At the DFT-r2SCAN level, Ti5NiRh4 (space group P4/mmm, tetragonal) shows a density of states at the Fermi level of 1.10 per eV per atom.
According to DFT-r2SCAN, BaIn8 (space group I4/mmm, tetragonal) (remark: metallic, and in good metals electrons carry most of the heat) has a B/G ratio of 3.28, a longitudinal wave velocity of 2.67 km s⁻¹, a S-wave velocity VS of 1.24 km s⁻¹, an average sound velocity of 1.40 km s⁻¹, a θD of 136 K and a theoretical minimum κL of 0.31 W/(m K).
At the r2SCAN+rVV10 level, Ba2IrNSe (space group P4/mmm) shows a PDOS(EF) of barium 5d orbitals per eV per atom of Ba of 0.062, a PDOS(EF) of iridium 5d orbitals per eV per atom of Ir of 0.36, a PDOS(EF) of nitrogen 2p orbitals per eV per atom of N of 0.20 and a PDOS(EF) of selenium 4p orbitals per eV per atom of Se of 0.021.
At the DFT-r2SCAN level, Zr3Ir2CuZnGa2 (space group Amm2, orthorhombic) shows an absorption cross section per particle volume (C_abs/V) for a small sphere immersed in water, 400 to 700 nm of 12 μm²/μm³ and an absorption cross section per particle volume (C_abs/V) for a small sphere immersed in water, 700 to 1350 nm of 3.7 μm²/μm³.
According to r2SCAN+rVV10, SiAsS (space group P-1, triclinic) has a single-crystal elastic constant C11 of 39.0 GPa, a single-crystal elastic constant C12 of 21.9 GPa, a single-crystal elastic constant C13 of 11.2 GPa, a single-crystal elastic constant C22 of 131 GPa, a single-crystal elastic constant C23 of 3.4 GPa and a single-crystal elastic constant C33 of 23.9 GPa.
According to DFT-r2SCAN, SrAu4Al2 (space group I4/mmm) has a ρλ figure of merit along the worst transport axis of 19.3 ×10⁻¹⁶ Ω m².
According to r2SCAN+U, K3LiNiO4 (space group C2/c, monoclinic) has an average spin moment ms per Ni site including the moments it induces of 2 μB.
According to r2SCAN shifted to the HSE06 gap, AgPtTeO6 (space group C2/c) has a refractive index at 26° from [001] at a wavelength of 589 nm of 1.34, a n (E ∥ b, λ = 589 nm) of 2.23 and a refractive index n at 20° from [100] (λ = 589 nm) of 1.68.
At the DFT-r2SCAN level, La14AlBi (space group P4/mmm) shows a single-crystal elastic constant C11 of 61.8 GPa, a single-crystal elastic constant C12 of 4.6 GPa, a single-crystal elastic constant C13 of 20.8 GPa, a single-crystal elastic constant C33 of 53.1 GPa, a single-crystal elastic constant C44 of 27.3 GPa and a single-crystal elastic constant C66 of 11.7 GPa.
At the r2SCAN+rVV10 level, Sn4AsTe2Se (space group P2/m, monoclinic) shows a shear modulus of elasticity of 26.5 GPa, a Young's modulus of 68.6 GPa, a Poisson's ratio (μ) of 0.29, a ρ_calc of 6.55 g cm⁻³, a bulk modulus of elasticity of 55.3 GPa and a Ranganathan–Ostoja-Starzewski anisotropy index of 2.0.
At the r2SCAN+rVV10 shifted to the HSE06 gap level, LiAgI2 (space group P3m1, trigonal) shows an ordinary-ray index of refraction at a wavelength of 589 nm of 2.03 and a refractive index for 589 nm light polarised parallel to the c-axis of 2.04.
According to DFT-r2SCAN, SrAgGaGe2 (space group I-4m2, tetragonal) has a spectral position of the reflectivity minimum of 410 nm and a reflectance R(λ_dip) of 51 %.